First-principles data

Au4BaGe12 (space group Im-3) was studied in a learned potential, at 300 K with vibrations, on a structure that the potential relaxed and DFT didn't, where its vibrationally corrected equilibrium volume at 300 K (machine learning interatomic potential) equals 20.09 A^3/atom. Zr2CN (space group R-3m) was studied in PBEsol, quasi-harmonic to first order, where its direction-averaged linear CTE at 300 K from PBEsol equals 6.0 ppm/°C, its DFT-PBEsol average linear TEC in the range 300–1000 K equals 7.1 ppm/°C and its GGA-PBEsol mean Grüneisen coefficient at 300 K equals 1.70. Within r2SCAN, of the electrons alone, at long wavelengths, fluorite-type strontium difluoride is found to have a refractive index n of 1.469 and an optical anisotropy Δn of 0.000. As measured, it has a refractive index of 1.438 (single crystal, at 589 nm, undoped, refractometer). Within PBEsol, Reuss's bound at 300 K, Pd2NaSi2 (space group I4/mmm) is found to have a bulk modulus in the Reuss approximation at 300 K calculated with the PBEsol functional of 92 GPa. SnNaSb (space group P6_3mc) was studied in r2SCAN+rVV10, averaged at 300 K, where its mean hole effective mass m_h* equals 0.38 m_0. MgBaAs2O7 (space group P-1) was studied in r2SCAN+rVV10, where its total magnetic moment per atom equals 0.00 Bohr magnetons per atom. Within TASK, aluminium orthophosphate (AlPO4) (space group P2_1) is found to have a calculated min. direct gap minus E_g (TASK mGGA) of 0.00 eV. Within HSE06+D3, InGeTe3 (space group R-3) is found to have a total magnetic moment per atom of 0.00 Bohr magnetons per atom. LuRb3Ge3O9 (space group Pnma) was studied in DFT (r2SCAN), where its enthalpy of formation equals -2.20 eV atom⁻¹. Within DFT-PBEsol, ZnMgLa (space group P-62m) is found to have a crystal density of 5.23 g cm⁻³ and a DOS at E_F of 0.92 per eV per atom. PtPdY2 (space group Fm-3m) was studied in DFT (r2SCAN), where its V/N equals 21.2 A^3/atom. Within DFT (r2SCAN), ZrLuF7 (space group P2_1) is found to have a total magnetic moment per atom of 0.00 Bohr magnetons per atom. Zr2GeO6 (space group C2) was studied in DFT (r2SCAN), where its V/N equals 11.0 A^3/atom. Within DFT-PBEsol, β-cadmium monouranate is found to have a mean frequency-normalised phonon broadening at 300 K from Boltzmann transport with the PBEsol functional of 2.5 %, a lowest directional κ_L at 300 K from the PBEsol phonon Boltzmann transport equation of 5.24 W/(m K), a κ_L,max/κ_L,min at 300 K from the PBEsol phonon BTE of 2.53, a maximum directional κ_lat at T = 300 K from the phonon BTE with PBEsol force constants of 13.27 W/(m K), a MFP above which phonons contribute half of κ_L at 300 K from the Boltzmann transport equation with PBEsol of 27.4 nm and an average lattice thermal conductivity of the isotopically pure crystal at 300 K (BTE, PBEsol) of 8.86 W/(m K). bismuth(III) chloride (BiCl3) (space group Pnma) was studied in DFT (r2SCAN), where its crystal density equals 4.72 g cm⁻³ and its cohesive energy E_c equals 2.68 eV atom⁻¹. As measured, BiCl3 (Pna21) has a density of 4.75 g/cm³ (given as specific gravity) and a cohesive energy of 951.2 kJ/mol, or 2.465 eV per atom (298 K, standard enthalpy of atomisation). La2Ge2Br (space group I4_1/amd) was studied in DFT (r2SCAN), where its enthalpy of formation equals -1.29 eV atom⁻¹.